DFT results

1. cubic Nb3Ni (Pm-3n), Co_Ni, 1-in-8 replacement: DFT-PBEsol substitutional energy 0.04 eV
2. Ta3Si4 (I4/mmm): MACE-MPA-0 (machine-learned potential) V/N 15.3 Å3/atom
3. trigonal Mg3Ru3Ga2B (P31m), Hg_Ga, 1-in-6 replacement: r2SCAN+SOC (remark: doubtful: it includes the strain energy of another functional's geometry) substitutional energy 1.01 eV
4. rhombohedral Ta2PdC (R-3m), neutral N_i, 28 atoms/cell: hybrid DFT (HSE06) density of states N(E) averaged over approximately EF ± 0.4 eV 0.406 states/eV per atom
5. trigonal CsPdO6I (P312), neutral Cs_i, 27 atoms/cell: DFT (r2SCAN) maximum atomic displacement in the host lattice 0.575 Å
6. SnPb5S3Te2Se (Cm): DFT (r2SCAN) E_f -0.54 eV/atom
7. tetragonal CaCo2As2 (I4/mmm), (101)-oriented surface, thickness t = 11.0 Å: PET-OMat-S (machine-learned potential) E_surf 0.88 J/m^2
8. rhombohedral NaICl2 (R-3m), neutral V_Na, 28-atom cell, chemical potentials of the pure elements: hybrid DFT (HSE06) (remark: doubtful: it includes the strain energy of another functional's geometry) energy of formation 4.13 eV
9. trigonal ScInGaN3 (P-3m1), O_N (next to 3 Ga and 3 In), 1-in-24 replacement: hybrid DFT (HSE06) calculated maximum gap around the Fermi energy 2.341 eV, calculated HOMO-LUMO gap 0.000 eV
10. triclinic Zr5Ni2 (P-1), neutral Ni_Zr (site 3 of 3), 28-atom supercell, Zr-rich conditions: DFT (r2SCAN) energy of formation 1.12 eV
11. cubic Ti6Pt7Al16 (Fm-3m), Co_Pt (site 1 of 2), 1-in-7 replacement: hybrid DFT (HSE06) substitutional energy 1.99 eV
12. HfRu2Ge (Fm-3m): hybrid DFT (HSE06) density of states N(E) averaged over approximately EF ± 0.4 eV 0.047 states/eV per atom
13. monoclinic Sn4SeTe3 (P2/c), (110)-oriented surface, thickness t = 11.1 Å: HISS ionization potential 4.39 eV
14. triclinic HfZrPdS6 (P1): DFT (r2SCAN) calculated band-gap energy 0.88 eV
15. rhombohedral Sc4Pd2NiZn (R-3m), (11-20)-oriented surface, thickness t = 4.6 Å: optPBE-vdW work function φ 3.52 eV
16. L12 Ni3Fe (Pm-3m), Ru substituting for Fe, 1 in 8: DFT (r2SCAN) substitutional energy 0.92 eV